{"compound": "orthorhombic niobium tetraiodide (NbI4)", "space_group": "Cmc2_1", "method": "r²SCAN+rVV10", "hole mass along the a-axis [m_e]": 0.37, "hole effective mass along the b axis [m_e]": 3.0}
{"compound": "tetragonal BaPbF4", "space_group": "P4/mmm", "method": "r2SCAN", "fluorine electric field gradient (Vzz) [×10²¹ V/m²]": 2.26, "electric field gradient asymmetry η at the fluorine nucleus": 0.79}
{"compound": "monoclinic La5YSe6", "space_group": "C2/m", "method": "r²SCAN+rVV10", "bulk modulus K [GPa]": 77}
{"compound": "tetragonal iron thioaluminate (FeAl2S4)", "space_group": "I-42m", "method": "r2SCAN", "minimum Al–S interatomic distance [Å]": 2.27, "minimum Fe–S interatomic distance [Å]": 2.33}
{"compound": "C12H14N10O", "space_group": "P-1", "method": "HSE06", "calculated bandgap [eV]": 4.15}
{"compound": "tetragonal Mg2MnPd6", "space_group": "P4_2/mnm", "method": "r2SCAN", "ρλ along the worst axis [×10⁻¹⁶ Ω m²]": 18.5, "spin polarization of the current [%]": 2}
{"compound": "monoclinic MgAu2In", "space_group": "P2/m", "method": "r2SCAN", "5d-projected local density of states at the Fermi level per eV per gold atom": 0.064, "5s-projected local density of states at the Fermi level per eV per indium atom": 0.20, "5p-projected local density of states at the Fermi level per eV per indium atom": 0.34}
{"compound": "Na2MgHf2Te6", "space_group": "C2/m", "method": "r²SCAN+rVV10", "E_f [eV/atom]": -1.03}
{"compound": "tetragonal SrAg2S2", "space_group": "I4_1/amd", "method": "r2SCAN", "incompressibility K [GPa]": 40.6}
{"compound": "orthorhombic Sr3LaAl3TaO12", "space_group": "Amm2", "method": "r2SCAN", "lanthanum electric field gradient (Vzz) [×10²¹ V/m²]": -4.15, "electric field gradient asymmetry η at the lanthanum nucleus": 0.98, "magnitude of e²qQ/h at the La site [MHz]": 20.7, "highest pure quadrupole resonance frequency of lanthanum [MHz]": 3.97, "tantalum electric field gradient (Vzz) [×10²¹ V/m²]": 4.46, "electric field gradient asymmetry η at the tantalum nucleus": 0.67}
{"compound": "orthorhombic CaMnSnO4", "space_group": "Imma", "method": "r²SCAN+U shifted to the HSE06 gap", "refractive index n along [100] at λ = 589 nm": 1.93, "nb(589 nm)": 1.89, "refractive index along the c axis at 589 nm": 1.92}
{"compound": "monoclinic MnAuBr6", "space_group": "C2/m", "method": "r²SCAN+U+rVV10", "minimum Mn–Br interatomic distance [Å]": 2.42, "minimum Au–Br interatomic distance [Å]": 2.46}
{"compound": "Sr3Pt2Sn4", "space_group": "C2/m", "method": "r2SCAN", "CIELAB lightness L*": 73, "CIELAB a*": 2, "b* value": -5, "C*": 5}
{"compound": "CaYNi", "space_group": "Cmcm", "method": "r2SCAN", "interband part of Im ε(ω) at a photon energy of 3 eV": 6.9, "interband part of Im ε(ω) at a photon energy of 5 eV": 3.5}
{"compound": "tetragonal Cu3Au4Al", "space_group": "I4/mmm", "method": "r2SCAN", "bare plasma frequency ωpl [eV]": 8.12, "root-mean-square Fermi velocity [×10⁵ m/s]": 11.6, "resistivity–mean free path product (ρλ) [×10⁻¹⁶ Ω m²]": 8.87, "ωp,min [eV]": 8.12, "max. plasma freq. [eV]": 8.14, "product of resistivity and electron mean free path along the most favourable axis [×10⁻¹⁶ Ω m²]": 8.63}
{"compound": "C11H18N4O5SZn", "space_group": "P-1", "method": "r²SCAN+rVV10 shifted to the HSE06 gap", "static index of refraction (electronic only)": 1.66, "clamped-ion dielectric permittivity ε(∞)": 2.74, "optical constant n at 589 nm": 1.68, "optical anisotropy Δn in the long-wavelength limit": 0.158, "optical birefringence at 589 nm": 0.173, "constringence": 42}